Simulation summary

[r²SCAN] Ti63Li (space group Fmm2): mass per unit volume = 4.54 g/cm³, ΔE vs. competing phases = 38 meV/atom, cohesive energy of the solid = 4.60 eV/atom, N(EF) = 0.80 per eV per atom
[GGA-PBEsol] AlPd3Ca2 (space group R-3m): mass per unit volume = 6.41 g/cm³, ΔE vs. competing phases = -47 meV/atom, N(EF) = 0.41 per eV per atom
[r²SCAN] LaRhC2 (space group P41): mass per unit volume = 7.27 g/cm³, ΔE vs. competing phases = -39 meV/atom, cohesive energy of the solid = 6.60 eV/atom, N(EF) = 0.06 per eV per atom
[r²SCAN] Zr3ThN (space group P2_1), treated as non-magnetic: mass per unit volume = 8.06 g/cm³, cohesive energy of the solid = 6.30 eV/atom, N(EF) = 0.692 per eV per atom
[r²SCAN] Nb2Li8O9 (space group P-1): mass per unit volume = 3.56 g/cm³, ΔE vs. competing phases = -13 meV/atom, cohesive energy of the solid = 5.23 eV/atom
[r2SCAN+D4] PtAg2F6 (space group R-3): mass per unit volume = 6.99 g/cm³, ΔE vs. competing phases = -54 meV/atom
[r²SCAN] ZnCu2SiSe2S2 (space group C2): mass per unit volume = 4.73 g/cm³, ΔE vs. competing phases = 10 meV/atom, cohesive energy of the solid = 3.69 eV/atom
[r2SCAN+U] Ca3Ni3As4O16 (space group P2_1/c): mass per unit volume = 4.12 g/cm³, ΔE vs. competing phases = 31 meV/atom
[r²SCAN] NbRuSr2O6 (space group P2_1/c): mass per unit volume = 6.14 g/cm³, ΔE vs. competing phases = 5 meV/atom, cohesive energy of the solid = 6.03 eV/atom
[r²SCAN] Mn3WSe6 (space group R3): mass per unit volume = 6.33 g/cm³, ΔE vs. competing phases = 162 meV/atom, cohesive energy of the solid = 3.88 eV/atom, N(EF) = 0.06 per eV per atom
[r2SCAN+rVV10] NiAs-type VP, treated as non-magnetic: mass per unit volume = 5.16 g/cm³, cohesive energy of the solid = 5.15 eV/atom, N(EF) = 0.595 per eV per atom [expt.: VP (hexagonal, P63/mmc): density = 4.7 g/cm³]
[r²SCAN] Ni6UGe4 (space group P-6m2): mass per unit volume = 9.75 g/cm³, ΔE vs. competing phases = 28 meV/atom, cohesive energy of the solid = 4.80 eV/atom, N(EF) = 0.67 per eV per atom
[r²SCAN] Ir3NdSi2 (space group Imma): mass per unit volume = 13.15 g/cm³, ΔE vs. competing phases = -16 meV/atom, N(EF) = 0.21 per eV per atom
[r²SCAN] CaLi2SiO4 (space group I-42m): mass per unit volume = 2.97 g/cm³, ΔE vs. competing phases = -19 meV/atom, cohesive energy of the solid = 5.57 eV/atom
[r2SCAN+rVV10] ZrNdSb (space group I4/mmm): mass per unit volume = 7.41 g/cm³, ΔE vs. competing phases = 0 meV/atom, N(EF) = 0.85 per eV per atom
[r²SCAN] CaLa2CoO6 (space group P21/c): mass per unit volume = 6.14 g/cm³, cohesive energy of the solid = 5.99 eV/atom